Formula & Case & Theory & Remark & Energy of the transition state less that on the clean surface, both relative to the gas [eV] \\
\hline
the reaction Ru(C6H6)(chd)* → Ru(chd)* + C6H6* on Ru(0001) precovered with 7.5 O per nm² & 1.59 nm² cell, chd: 1,3-cyclohexadiene & rev-vdW-DF2 & this method missed its lab check on clean surfaces' barriers; the clean surface's value is doubtful; DFT didn't follow the whole path; the saddle is mainly another motion than the bond's breaking & 0.41 \\
N2H4* → NH2NH* + H* on ethylbenzene-precovered Mo(110) (1.7 molecules/nm²) & 1.75 nm² cell, PhEt: ethylbenzene & rev-vdW-DF2 & this method missed its lab check on clean surfaces' barriers; the search may have missed a lower arrangement of the layer; the clean surface's cell may differ in width & 0.30 \\